Calculated properties

Within r²SCAN, a nickel-on-gallium substitution in ordered Ga0.25Al0.75P (space group P-43m) (an ordered alloy) is found to have a number of unpaired electrons (q = 0) of 3, a number of unpaired electrons (q = -1) of 2, a number of unpaired electrons (q = -2) of 1, a Ni site-projected magnetic moment inside the PAW augmentation sphere, defect charge 0 of 1.34 μ_B, a Ni site-projected magnetic moment inside the PAW augmentation sphere, defect charge -1 of 1.22 μ_B and a Ni site-projected magnetic moment inside the PAW augmentation sphere, defect charge -2 of 0.74 μ_B.

Within r²SCAN, Ag on Nb's site in ferroelectric LiNbO3 (space group R3c) (remark: the spin is unsure) is found to have a number of unpaired electrons (q = +6) of 2, a number of unpaired electrons (q = +4) of 2, a number of unpaired electrons (q = +3) of 1, a number of unpaired electrons (q = 0) of 0.0, a number of unpaired electrons (q = -1) of 1 and a number of unpaired electrons (q = -3) of 1.

A rhodium-on-germanium substitution in ordered GeSe0.25S0.75 (space group P-1) (an ordered alloy, on the 2i site with 2 S + 1 Se neighbours at a mean 2.48 Å) was studied in r2SCAN+rVV10 (remark: a lower state may be missing; the spin is unsure), where its number of unpaired electrons (q = +1) equals 0.0, its number of unpaired electrons (q = 0) equals 1, its number of unpaired electrons (q = -3) equals 0.0 and its Rh site-projected magnetic moment inside the PAW augmentation sphere, defect charge 0 equals 0.54 μ_B.

A vanadium-on-indium substitution in ordered In0.125Al0.875N (space group Cm) (an ordered alloy) was studied in r²SCAN, where its number of unpaired electrons (q = +2) equals 0.0, its number of unpaired electrons (q = +1) equals 1, its number of unpaired electrons (q = 0) equals 2, its V site-projected magnetic moment inside the PAW augmentation sphere, defect charge +1 equals 0.96 μ_B and its V site-projected magnetic moment inside the PAW augmentation sphere, defect charge 0 equals 1.80 μ_B.

A sodium-on-molybdenum substitution in 2H-MoTe2 was studied in r2SCAN+rVV10 (remark: the spin is unsure), where its number of unpaired electrons (q = +1) equals 0.0, its number of unpaired electrons (q = -2) equals 3 and its Na site-projected magnetic moment inside the PAW augmentation sphere, defect charge -2 equals 0.00 μ_B.

As on Se's site in MgZn7Se8 (space group F-43m) (an ordered alloy, on the 16e site with 4 Zn neighbours at a mean 2.47 Å) was studied in r²SCAN, where its number of unpaired electrons (q = +1) equals 0.0, its number of unpaired electrons (q = 0) equals 1, its number of unpaired electrons (q = -1) equals 0.0 and its As site-projected magnetic moment inside the PAW augmentation sphere, defect charge 0 equals 0.21 μ_B.

Nitrogen in an interstitial position in ordered Mg0.25Zn0.75Se (space group P-43m) (an ordered alloy) was studied in r²SCAN (remark: the spin is unsure; a lower state may be missing), where its number of unpaired electrons (q = +1) equals 2, its number of unpaired electrons (q = 0) equals 1, its number of unpaired electrons (q = -1) equals 0.0, its N site-projected magnetic moment inside the PAW augmentation sphere, defect charge +1 equals 0.64 μ_B and its N site-projected magnetic moment inside the PAW augmentation sphere, defect charge 0 equals 0.51 μ_B.

Within r²SCAN, a bismuth-on-magnesium substitution in rutile MgF2 (space group P42/mnm) is found to have a number of unpaired electrons (q = +2) of 1, a number of unpaired electrons (q = +1) of 0.0, a number of unpaired electrons (q = 0) of 1, a number of unpaired electrons (q = -1) of 0.0, a number of unpaired electrons (q = -2) of 1 and a number of unpaired electrons (q = -3) of 0.0.